| Compound | Space group | Theory | Bader charge of Au [e] |
|---|---|---|---|
| Ba2AuGe3 | Fmmm | DFT-r2SCAN | -0.90 |